DFT results

compound  method  remark  harmonic free energy of adsorption at 10 Pa (200 °C) [eV]  harmonic free energy of adsorption at 10 Pa (300 °C) [eV]  harmonic free energy of adsorption at 10 Pa (400 °C) [eV]
ZnF2 adsorbate on Mo(110)  r2SCAN+rVV10//rev-vdW-DF2  the same calculation in rev-vdW-DF2 missed its lab check on binding energies; an adsorbate has partly split; some starts fell apart, so it may be short-lived  -1.88  -1.66  -1.44
SiBr4 adsorbed on Si/Ti-terminated C54-TiSi2(131) (axes a < b < c)  r2SCAN+rVV10//rev-vdW-DF2  the same calculation in rev-vdW-DF2 missed its lab check on binding energies; a pose with a barely broken bond is lower; some starts fell apart, so it may be short-lived  0.35  0.59  0.81
O2 adsorbed on Ni/Si-terminated NiSi(010) (axes b < a < c)  optB88-vdW//rev-vdW-DF2  the same calculation in rev-vdW-DF2 missed its lab check on binding energies; some starts fell apart, so it may be short-lived  -2.17  -1.92  -1.68
C6H6 adsorbed on Al-terminated γ-TiAl(110)  r2SCAN+rVV10//rev-vdW-DF2  the same calculation in rev-vdW-DF2 missed its lab check on binding energies; the slab's lower magnetic state isn't used  0.60  0.81  1.02
Si2Cl6 adsorbed on Si-terminated hexagonal MoSi2(10-11)  rev-vdW-DF2  this method missed its lab check on binding energies  0.75  1.01  1.26
CH3CH2OH adsorbed on Ir(111)  optB88-vdW//rev-vdW-DF2  the same calculation in rev-vdW-DF2 missed its lab check on binding energies  0.41  0.65  0.89
C2H2 adsorbed on the nitrogen-terminated (10-11) face of epsilon-phase TaN  RPBE//rev-vdW-DF2  the same calculation in rev-vdW-DF2 missed its lab check on binding energies  -1.66  -1.40  -1.14
SiF2 adsorbed on the Co/Si-terminated CoSi(100) surface  optB88-vdW//rev-vdW-DF2  the same calculation in rev-vdW-DF2 missed its lab check on binding energies  -0.86  -0.62  -0.38
CH2NH adsorbate on Rh(111)  RPBE//rev-vdW-DF2  the same calculation in rev-vdW-DF2 missed its lab check on binding energies  0.53  0.80  1.07
CoCl2 adsorbed on the Co/Si-terminated CoSi2(110) surface  optB88-vdW//rev-vdW-DF2  the same calculation in rev-vdW-DF2 missed its lab check on binding energies  -2.02  -1.74  -1.46
CH2CHCHO adsorbate on Ru(0001)  optB88-vdW//rev-vdW-DF2  the same calculation in rev-vdW-DF2 missed its lab check on binding energies  -0.93  -0.65  -0.36
AlI adsorbed on Al-terminated Al3Ta(110)  r2SCAN+rVV10//rev-vdW-DF2  the same calculation in rev-vdW-DF2 missed its lab check on binding energies; the surface itself rearranges; some starts fell apart, so it may be short-lived  -0.75  -0.51  -0.26